According to AM05, Ta4N [Pm-3m] has a DOS near EF (about ±0.2 eV) of 0.670 states/eV per atom.

According to PBEsol, PdMg [P4/mmm] has a ΘD (elastic) of 311.3 K.

At the LDA level, CsKWF6 [P4_2/mmc] (remark: doubtful) shows a DOS near EF (about ±0.4 eV) of 0.831 states/eV per atom.

According to LAK, NbVC2 [R-3m] has a DOS near EF (about ±0.2 eV) of 0.413 states/eV per atom and an average Fermi velocity of 5.006 10⁵ m/s.